Calculated properties

compound, symmetry, case, method, remark, result
gaseous V(N(CH3)2)3Cl, -, -, ωB97M-V//ωB97X-D3(BJ), -, spin multiplicity M of the ground electronic state 2
W, Im-3m, "ordered alloy with La on 1 of 16 W sites, neutral W15La cell of symmetry Pm-3m, in tension along [100], other stresses relaxed", DFT (r2SCAN), -, tensile Cauchy stress σ at a strain of 1% 3.86 GPa; tensile Cauchy stress σ at a strain of 2.5% 9.03 GPa; tensile Cauchy stress σ at a strain of 5% 16.2 GPa; tensile Cauchy stress σ at a strain of 7.5% 21.8 GPa; tensile Cauchy stress σ at a strain of 10% 25.1 GPa; tensile Cauchy stress σ at a strain of 12.5% 25.2 GPa
"the aqueous cleavage of the Si-Si bond of Si(OH)2-Si on an edge of a ten-atom cage cut from silicon and capped with H, as on a (100) face (a cluster model of silicon) by NH2O⁻", -, "3 further explicit waters, etchant at 1 mol/L, associative path", r²SCAN-D4/SMD//B3LYP-D4, this method missed its lab check, "activation free energy at 25 °C (largest rise from the reactants or any earlier minimum) 43.6 kJ mol⁻¹; log₁₀(k_TST/s⁻¹) per bond (25 °C, [etchant] = 1 M) 5.1"
an O vacancy with added H near the interface of amorphous Al2O3 on bixbyite In2O3(001), -, 0.0 Å into the amorphous Al2O3 from interface 2, HISS, one site in one model; includes a wider rearrangement of the stack; a lower structure may be missing; the passivant doesn't stay bonded at the defect; not checked against measurements, binding energy with respect to free atomic hydrogen (positive if bound) for E_F at the valence band edge of bixbyite-type In₂O₃ 5.94 eV; binding energy relative to an isolated H atom with the Fermi level at midgap of bixbyite In₂O₃ (positive = bound) 4.17 eV
reaction Ru(acac)2(CO)2* → Ru(CH3C(O)CHC(CH2)O)(acac)(CO)2* + H* on Ru(10-11), -, acac: acetylacetonate, RPBE//rev-vdW-DF2, "close to its periodic image, so may depend on the cell's size", activation energy from the adsorbed reactant 0.16 eV; saddle-point energy with respect to the gaseous reactant -0.07 eV
HfZrO4, Pc, "F on O's site next to Ti on Hf's site, polar orthorhombic phase, Hf and Zr in alternate (001) planes, charge 0, spin 1/2, on the O site with 2 Hf and 1 Zr at a mean 2.11 Å, about C1 symmetry, nucleus: Zr with 7 O at 2.04 to 2.25 Å, 3.35 Å from the atom with the most spin", hybrid DFT (HSE06), not checked against measurements, quadrupolar coupling constant of ⁹¹Zr 16.1 MHz; electric field gradient asymmetry parameter 0.79
"clean, dimerized Si₀.₅Ge₀.₅(100) with p(2x2) dimer buckling", -, "Cl atom (in Cl3Ti; bonded to Ti, and to Si of the surface; one of 2 alike) of reacted TiCl4 (split into Cl3Ti (on Ge and Si) and Cl (on Si)), adsorbate coverage of 0.82 per nm²", r²SCAN ΔSCF on r²SCAN+rVV10 geometries, not checked against measurements; one random arrangement of the alloy; other products may be lower, Cl 2p3/2 binding energy shift relative to Cl bonded to Ti in gas-phase TiCl₄ -1.43 eV; initial-state contribution to the chlorine 2p3/2 chemical shift from chlorine bonded to titanium in TiCl₄ vapour 0.59 eV; final-state term of ΔBE(Cl 2p3/2) vs. gas-phase TiCl₄ (reference Cl bonded to Ti) -2.02 eV
H-terminated InN(0001̄), -, "reaction GaCl(g) + H* → GaHCl* (insertion in a surface bond) at a surface N atom, 75% H coverage of the top-layer atoms, lateral cell area 1.30 nm²", r²SCAN+rVV10, not checked against measurements, reactant adsorption energy (negative if bound) -1.81 eV; reaction energy relative to the separated reactants -0.95 eV
VN, Fm3̄m, "tensile loading in the [110] direction, uniaxial stress state", DFT (r2SCAN), "not checked against measurements; in r2SCAN the structure is unstable, or nearly so, even before it's strained; earlier instabilities weren't tested", critical engineering strain ε_c at peak tensile stress 40 %
originally bare rutile-type TiO₂(110) slab with 5.2 O nm⁻² removed and 2 Br added in place of each, -, "reaction O(surface) + 2 HBr(g) → 2 Br(surface) + H2O(g), 1.15 nm^2 surface supercell", HSE06//r²SCAN+rVV10, "not checked against measurements; a rebuilt layer, which a real surface needn't reach; sensitive to the slab's thickness", "coverage-averaged reaction energy, 3.5 nm⁻² → this coverage 0.19 eV"
"fluorinated α-Al2O3(0001), with 10.2 F per nm²", -, "ligand transfer F* + BCl3 → Cl* + BFCl2, which hands Cl to a top Al atom (originally bonded to 2 O and 2 F; already with 1 Cl in place of as many F), 1.37 nm² cell", r²SCAN+rVV10, the starting surface has a lower form, "zero-point energy correction to the pre-reaction adsorption energy 0.02 eV; zero-point correction to ΔE_r, non-interacting reactants to non-interacting products 0.01 eV"
the aqueous oxidation of the Cd-Te bond of Cd(OH)(H2O)2-TeH (a cluster model of CdTe) by Br2, -, "3 further explicit waters, etchant at 1 mol/L, multistep oxidation", PBE0-D3(BJ)/SMD//B3LYP-D4, "this method missed its lab check; no saddle was found, so a constrained structure stands in for it; a structure keeps a stray imaginary mode; includes the metal's uptake of water; the metal may hold too few waters", "Gibbs free energy of the first transition state (Te-Br bond formation) relative to the separated reactants at 25 °C 3.8 kJ mol⁻¹; ΔG(TS3, Te–Br formation) vs. separated reactants at 25 °C -116.0 kJ mol⁻¹"
HfO₂, Pca2₁, "Si_Hf-Oᵢ pair, charge +1, spin 1/2, about C1 symmetry, nucleus: Hf with 7 O at 2.02 to 2.26 Å, 3.11 Å from the atom with the most spin", hybrid DFT (HSE06), the electron may be partly the host's own; the isotropic part lacks core polarization, A_iso(¹⁷⁷Hf) 15.9 MHz; dipolar ¹⁷⁷Hf hyperfine coupling constant T (A∥ = a_iso + 2T) 4.55 MHz
MoP, P6̄m2, chlorine trapped by the molybdenum vacancy, DFT (r2SCAN), not checked against measurements, log₁₀ c_v for 50% Cl trapping at 100 °C (c_v in vacancies per host atom) -49.9; log₁₀ c_v for 50% Cl trapping at 400 °C (c_v in vacancies per host atom) -28.1; log₁₀ c_v for 50% Cl trapping at 800 °C (c_v in vacancies per host atom) -18.0
bare siloxane-terminated α-quartz SiO₂(0001), -, "reaction AlMe3 → AlMe2* + Me* (dissociative adsorption), slab area 1.44 nm² per cell", HSE06-D3(BJ)//r²SCAN+rVV10 with a ωB97M-V cluster correction, not checked against measurements, E_ads before reaction (negative = bound) -0.65 eV
the reactant complex of the gas-phase oxidative addition MoHCp(CO)2 + CH3OH → MoH2(CH3O)Cp(CO)2, -, singlet, PW6B95-D3(BJ)//ωB97X-D3(BJ), not checked against measurements, H − H(separated reactants) at 298 K -88.1 kJ mol⁻¹
reaction Ni(CH2CHCH2)2* → Ni(CH2CHCH2)* + CH2CHCH2* on Ni-terminated δ-Ni2Si(100) (axes b < a < c) precovered with 4.8 I per nm², -, cell cross-section 1.05 nm^2, RPBE//rev-vdW-DF2, "close to its periodic image, so may depend on the cell's size; the layer rearranges into a higher form than its reference, and a lower one may exist; the reactant is unbound in this method, so this means little", activation energy from the adsorbed reactant 0.78 eV
pristine monoclinic ZrO₂(1̄11), -, "intact adsorbed acetone, adsorbate coverage of 0.75 per nm²", r²SCAN on r²SCAN+rVV10 geometries, a bond of the surface opens, adsorbate-induced vacuum level shift relative to the adsorbate-free surface -0.18 eV
initially clean asymmetric-dimer Ge(100)-p(2×2) with F added to a coverage of 3.1 × 10¹⁴ atoms/cm², -, "recoil ejection of GeF from the surface, entire GeF fragment knocked perpendicularly away from the surface, initially held by 3 Ge–Ge bonds with its Ge atom 1.67 Å lower than the highest atom, lateral cell area 1.28 nm², 0 K", r²SCAN molecular dynamics, not checked against measurements, "outward translational energy of desorbed GeF (estimated, 5.666 eV recoil) 0.12 eV; outward translational energy of desorbed GeF (estimated, 6.671 eV recoil) 1.41 eV"
H loss from adsorbed NH₃ to give NH₂* and H* on the Al/Ni termination of NiAl(110) after preadsorption of 6.4 NH/nm², -, cell cross-section 0.94 nm^2, rev-vdW-DF2, -, "stretched N-H bond length in the TS geometry (bond breaking) 1.54 Å; absolute value of the transition-state imaginary frequency, frozen slab 985 1/cm; net QTAIM charge on the adsorbate in the transition state -0.59 e; zero-point energy correction to the forward activation energy -0.24 eV"
W on the Cu site at the CSL interface between Al-terminated θ-CuAl₂(001) and O-terminated α-quartz SiO₂(0001), -, "one impurity atom per 1.08 nm², near-coincidence match of 3:5 surface cells, in-plane rotation 15°, misfit accommodated by straining SiO₂ 3.5% and -0.4%", DFT (r2SCAN), "not checked against measurements; an idealized interface, with no sites tried inside the SiO2; the partner has distorted; the conductor would break within itself first; the fracture surfaces are metastable; the bare oxygen-rich face may have a lower form", "fracture-surface segregation energy of a substitutional solute relative to bulk CuAl₂, solute on the CuAl₂ side (negative if bound) -0.46 eV"
β-Si₃N₄(0001) slab with 6.0 NH₂ and 6.0 NH surface sites per nm², -, "reaction N-SiH(NMe2)2* + N → N-Si(NMe2)2* + NH (hydrogen abstraction by a radical; following N-H* + SiH(NMe2)3 → N-SiH(NMe2)2* + HNMe2; the grafted Si is bonded to one NH of the surface), slab area 1.50 nm² per cell", r²SCAN+rVV10, no other adsorption site was searched, ZPE correction to E_ads (before reaction) 0.01 eV
amorphous indium zinc oxide with an atomic In:Zn ratio of 1:1, -, "In atom (bonded to 6 O; 3.57 Å from the defect) at an O vacancy holding one H (charge -1; as H on metal; the missing O was bonded to 1 In and 2 Zn; nearest metals Zn at 1.7 Å, In at 1.9 Å, Zn at 2.0 Å, Zn at 3.1 Å and Zn at 3.4 Å)", DFT (r2SCAN), "not checked against measurements; a learned potential made the glass; it may ionize in a larger cell; metals trap two of the electrons, and in HSE06 such forms are almost never as stable as charge +1; without the cell's charged background, about 0.2 eV higher per unit of positive charge; with the core hole its sign may differ", "In 1s binding energy shift without final-state effects, relative to the In average in the defect-free film 0.07 eV; initial-state ΔBE(In 1s) vs. the same atom without the defect 0.00 eV"
Si, Fd3̄m, "manganese interstitial at the 90° Shockley partial, Burgers vector 1/6⟨112⟩, line along ⟨110⟩, glide plane (111), core structure: glide set, with the double-period reconstruction, one defect per 15.4 Å of line", DFT (r2SCAN), this method missed its lab check, "defect–dislocation interaction energy, attraction counted as positive, Fermi energy 0.07 eV above the valence band edge 0.33 eV; defect–dislocation interaction energy, attraction counted as positive, Fermi energy 0.59 eV above the valence band edge 0.26 eV"
the transition state of the gas-phase protolysis Rh(Me-amd)(CO)2 + CH3SH → Rh(CH3S)(CO)2 + HMe-amd, -, "singlet path; HMe-amd: N,N'-dimethylacetamidine, Me-amd: N,N'-dimethylacetamidinate", ωB97X-D3(BJ), -, interatomic distance R(Rh-N) of the cleaving bond 2.06 Å; Rh–N Mayer BO (bond being broken) 0.65; interatomic distance R(H-S) of the cleaving bond 1.34 Å; H–S Mayer BO (bond being broken) 0.94; incipient Rh–S bond distance 2.51 Å; Mayer bond order (MBO) of the Rh–S bond being formed 0.44
pristine TiN (100) facet, -, "surface Ti atom (bonded to 5 N, and to Cl of the adsorbate; 0.1 Å below the adsorbate-free surface's top heavy atom; one of 2 alike) beside intact adsorbed SiCl2, adsorbate coverage of 0.86 per nm²", RPBE ΔSCF on r²SCAN+rVV10 geometries, "its lab check passed, but had no case like this; its calibration, in a metal, may not carry over", "E_B(Ti 2p3/2) (E_F = 0, calibrated to one experimental line) 454.76 eV"
zinc blende GaAs, F4̄3m, "S_As-V_Ga pair, charge -1, spin 1/2, about Cs symmetry, nucleus: As with 3 Ga at 2.43 to 2.47 Å, with the most spin, mean of 2 alike", hybrid DFT (HSE06), the isotropic part lacks core polarization; in a test radical the isotropic part was over 25% off the all-electron value, ⁷⁵As principal hyperfine coupling constant of smallest magnitude 313 MHz; ⁷⁵As principal hyperfine coupling constant of intermediate magnitude 317 MHz; largest-magnitude principal value of the ⁷⁵As hyperfine tensor 587 MHz
"hydrogen interstitial (H_i) in low-density amorphous InGaZnO₄, density 4.75 g/cc", -, "simulation cell of 168 atoms, sample ID 6", HISS + transition-state theory with r²SCAN prefactors, "a learned potential made the glass; the activation energy is too high, to judge by measurements", log10 diffusion coefficient (cm²/s) of the defect with charge +1 at T = 100 °C -22.6; log10 diffusion coefficient (cm²/s) of the defect with charge +1 at T = 200 °C -18.1
a Si vacancy near the interface of SiO2 on Si0.75Ge0.25(001) strained to Si, -, 0.9 Å into the Si0.75Ge0.25 from interface 1, DFT (r2SCAN), one site in one model; one charge is only metastable; the defect moves or rebonds away from this site; includes a wider rearrangement of the stack; its rebonding leaves an atom further out short of a bond; the same calculation in HSE06 missed its lab check, defect transition level (-1/-2) above E_V of Si₀.₇₅Ge₀.₂₅ 0.84 eV
bare (111)-oriented nickel surface, -, "ordered monolayer of the phosphonic acid C12H27O3P (R-PO(OH)2 → RPO3* + H2, R = dodecyl), 1-molecule cell, 4.81 molecules/nm²", rev-vdW-DF2, -, tail gauche bond count 0 per cell; avg. no. of bonds to substrate 4 per molecule; average O(molecule)–Ni(surface) bond distance 1.98 Å
Σ3 (110) twist grain boundary in bcc Mo, -, "pulled perpendicular to the grain boundary at 0 K, cross-sectional lattice fixed, 39 sites, minimum width 2.7 Å, boundaries spaced 15 Å, plane waves to 450 eV, strain counted from the clean bicrystal", DFT (r2SCAN), -, "distance between the Mo–Mo neighbours stretched most by the load at the highest stress 3.21 Å; radius of the largest empty sphere at the stress maximum, to the nearest atomic centre 2.1 Å; largest shear offset between neighbouring atoms at the highest stress 0.1 Å"
cleavage of Ta(CH₃)₃Cl₂* into Ta(CH₃)₃Cl* + Cl* on an Al₃Ta(110) slab terminated by Al and pre-covered by 5.0 C₂H₅ per nm², -, cell cross-section 1.4 nm^2, rev-vdW-DF2, "the barrier may be too high, as the path starts above the reactants' lowest state; the layer rearranges into a higher form than its reference, and a lower one may exist", "stretched Ta-Cl bond length in the TS geometry (bond breaking) 3.57 Å; absolute value of the transition-state imaginary frequency, frozen slab 39 1/cm; net QTAIM charge on the adsorbate in the transition state -0.42 e; zero-point energy correction to the forward activation energy -0.10 eV"